* amorphous InGaZnO4 (a-InGaZnO4), O atom (bonded to 2 In and 2 Ga; 3.06 Å from the defect) at an O vacancy (charge 0; the missing O was bonded to 1 In, 1 Ga and 1 Zn; nearest metals In at 1.4 Å, Ga at 1.6 Å, Zn at 2.3 Å, Zn at 2.8 Å and Zn at 3.0 Å): r²SCAN (remark: such values missed their lab check; a learned potential made the glass) C_Q(¹⁷O) -1.90 MHz, electric field gradient asymmetry parameter 0.58
* amorphous indium zinc oxide with an atomic In:Zn ratio of 2:1, O atom (bonded to 3 In; 2.35 Å from the defect) at interstitial H (charge -1; as a hydroxyl; nearest metals Zn at 2.3 Å, Zn at 2.5 Å, In at 2.7 Å, In at 2.9 Å and In at 2.9 Å): r²SCAN (remark: such values missed their lab check; a learned potential made the glass; it may ionize in a larger cell; metals trap two of the electrons, and in HSE06 such forms are almost never as stable as charge +1; includes a lasting rearrangement of the glass) C_Q(¹⁷O) 3.22 MHz, electric field gradient asymmetry parameter 0.71
* amorphous In-Ga-Zn oxide (In:Ga:Zn = 2:1:2), O atom (of a hydroxyl; neighbours Zn at 1.96 Å (which has 4 O), Zn at 2.28 Å (5 O), In at 2.53 Å (6 O); H at 0.968 Å; 0.97 Å from the defect) at interstitial H (charge -1; as a hydroxyl; nearest metals Zn at 2.5 Å, In at 2.6 Å, Ga at 2.6 Å, Zn at 2.6 Å and Zn at 2.7 Å): HSE06 on r²SCAN geometries (remark: such values missed their lab check; a learned potential made the glass; it may ionize in a larger cell; metals trap two of the electrons, and in HSE06 such forms are almost never as stable as charge +1) C_Q(¹⁷O) -6.66 MHz, electric field gradient asymmetry parameter 0.71
* a-InGaZnO (In:Ga:Zn = 1:1:2), O atom (bonded to 2 In and 2 Zn at 1.95 to 2.21 Å), defect-free quenched configuration #6: LAK on r²SCAN geometries (remark: such values missed their lab check; a learned potential made the glass) C_Q(¹⁷O) 2.38 MHz